[r2SCAN with HSE06 band edges] 3C-silicon carbide, iron dopant on a carbon site (remark: a further charge may be stable; this method missed its lab check): q_max (stable charge states) = 3 e, lower limit of the stable charge states = 0.00 e
[r2SCAN+rVV10] ReO3Me adsorbed on hydroxylated α-Al2O3(0001), with 15.3 bridging OH per nm², adsorbed as the whole molecule, 0.73 per square nanometre (remark: not checked against measurements): adsorption energy E_ads (negative = exothermic) = -0.98 eV
[ωB97M-V//ωB97X-D3(BJ)] gas-phase abstraction Co(acac)2 + H → Co(CH3C(O)CHC(CH2)O)(acac) + H2, acac: acetylacetonate (remark: this method missed its lab check on transition metals' reaction enthalpies): molar reaction enthalpy Δ_rH at T = 298 K = -37.1 kJ mol⁻¹, ΔG_rxn (100 °C, 1 bar) = -44.8 kJ mol⁻¹, ΔG_rxn (200 °C, 1 bar) = -47.3 kJ mol⁻¹, ΔG_rxn (300 °C, 1 bar) = -50.0 kJ mol⁻¹, ΔG_rxn (400 °C, 1 bar) = -52.8 kJ mol⁻¹
[r2SCAN+rVV10] tetragonal (P42/nmc) ZrO2, clamped to the polar phase's (001) plane at -1% biaxial strain, in its own lowest orientation: average Z*_Born(Zr) = 5.45 e, average Z*_Born(O) = -2.73 e
[HSE06+rVV10 on r2SCAN+rVV10 geometries] one W atom on free-standing pristine monolayer 1T-PtS2 (remark: the same calculation in r2SCAN+rVV10 missed its lab check; may not be converged): E_bind at the most favourable binding site, free-atom reference, positive when bound = 5.66 eV, ΔE_TS for atom permeation, referenced to the gas-phase atom = -3.71 eV
[r²SCAN] germanium-doped wurtzite Al₀.₆₇Sc₀.₃₃N (18.8% of the cation sites) with 6.25% compensating cation vacancies, zero stress, one Al₂₀Sc₁₆Ge₉N₄₈ SQS supercell, coherent switching path through the planar layered-hexagonal structure (remark: not checked against measurements): switching barrier E_b = 131.7 meV per formula unit, energy of the switched state referenced to the as-built state, dopants staying on the same sites = 5.6 meV per formula unit, spontaneous polarization P_s (half the switched charge along c) = 103.4 μC cm⁻²
[B2GP-PLYP-D3(BJ)//ωB97X-D3(BJ)] the gas-phase dissociative electron attachment e⁻ + CF3CH2I → CF3CH2 + I⁻, parent molecule: 1,1,1-trifluoro-2-iodoethane (remark: not checked against measurements): minimum energy thermochemically required for the reaction at 0 K = -0.67 eV
[HSE] wurtzite AlN containing 25 at.% ytterbium relative to total cations, σ = 0, monodomain, single SQS configuration, Al₃₆Yb₁₂N₄₈ (remark: not checked against measurements): elastic stiffness constant C11 = 301 GPa, elastic stiffness constant C12 = 137 GPa, elastic stiffness constant C13 = 123 GPa, elastic stiffness constant C33 = 258 GPa, elastic stiffness constant C44 = 95 GPa
[ωB97M-V/C-PCM//B3LYP-D4] the aqueous oxidation of the Si-Si bond of SiH-Si at a corner of a ten-atom cage cut from silicon and capped with H, as on a (111) face (a cluster model of silicon) by H2O2, 3 further explicit waters, etchant at 1 mol/L, one-step oxidation (remark: this method missed its lab check): Gibbs energy change ΔG for forming the prereaction complex from the separated reactants at 25 °C = 39.4 kJ mol⁻¹, Gibbs energy of the transition state relative to the separated reactants (2 Si-O bonds form, Si-Si breaks and O-O breaks, 25 °C) = 130.4 kJ/mol, Gibbs free energy of the product complex relative to the separated reactants at 25 °C = -437.2 kJ mol⁻¹
[HSE] baddeleyite-type hafnium oxide, complex formed by a nitrogen dopant on an oxygen site and a silicon dopant on a hafnium site, most stable geometry for each charge state (remark: not checked against measurements): V_rel (q = -1, E_F = VBM) = 2.6 Å³, Ω_rel for q = -1 with E_F at the conduction-band minimum = 2.5 Å³, dE_f/dε_∥ ((001) biaxial strain, tension positive, charge state -1, E_F = E_VBM) = 72 meV/%, strain derivative of the defect formation energy under uniaxial tension along [100], charge state -1, Fermi level at the VBM = -11 meV/%
[GGA-PBEsol] rutile TiO2 with 1 Sb for Ti and 1 N for O in 8 formula units, lowest arrangement found, stress-free, space group Imm2 (remark: not checked against measurements): lowest Γ-point optical phonon frequency (24-atom cell, no LO-TO splitting) = 52 1/cm, max. optical phonon freq. at Γ (24-atom cell, no NAC) = 833 1/cm
[r2SCAN ΔSCF on r2SCAN+rVV10 geometries] amorphous SiO2 with 4.1 Si-CH3 per nm², Al atom (bonded to O and 2 C, and to O of the surface) of intact adsorbed AlMe2(OiPr), coverage 0.69 per nm² (remark: its lab check passed, but had no case like this; one small patch, and a learned potential made the glass; its calibration, in a metal, may not carry over): binding energy E_b of the aluminum 2p3/2 level with respect to the vacuum level of the surface without adsorbates (calibrated to one measured line) = 78.54 eV